According to SOGGA, monoclinic Ga5P2As3 (space group C2, monoclinic) has a mean electron effective mass of 0.07 m_e.

At the DFT-LDA level, orthorhombic Y4PSb3 (space group Cmmm, orthorhombic) shows a volume of 26.1 Å³/atom.

According to GGA-PBEsol, Ti2Pt2GeSi (space group R3m) has a calculated band gap of 0.90 eV.

At the GGA-PBEsol level, monoclinic AuCaO2 (space group C2/m, monoclinic) shows a bulk modulus of 104 GPa.